{"formula": "TiZrMo4", "sg": "F-43m", "xc": "MACE-MPA-0 (machine-learned potential)", "average volume per atom [Å³ per atom]": 18}
{"formula": "ordered Si0.5Sn0.5O2", "sg": "Cmmm, orthorhombic", "xc": "HSE06", "computed VBM–CBM gap [eV]": 4.1}
{"formula": "BaCuGaSi2", "sg": "I-4m2", "xc": "PET-OMat-S (machine-learned potential)", "remark": "without LO-TO splitting", "maximum zone-center phonon frequency (no LO-TO splitting) [cm^-1]": 345}
{"formula": "ZrInZn2", "sg": "I-4m2", "xc": "MS1", "DOS within ~0.2 eV of EF [states/eV per atom]": 0.749, "average Fermi velocity [10⁵ m/s]": 4.562}